HISS run on beta-gallium oxide, P at the O position, O site in a shell of 3 Ga, mean radius 1.91 Å, charge states +1 and 0 with net moments of 0 μB and 1 μB respectively, the +1 state being metastable (remark: a lower electronic state was found; one charge is never the lowest (negative U); one vibration describes it poorly; from an extrapolated curve; such values missed their lab check) finished: HR factor, q = 0, starting at the q = +1 geometry = 59